DFT results

NaYS<sub>2</sub> in R-3m; PBE; K<sub>0</sub>: 45 GPa
Cs<sub>2</sub>InIO<sub>6</sub> in R-3m; r2SCAN+rVV10; K<sub>0</sub>: 90 GPa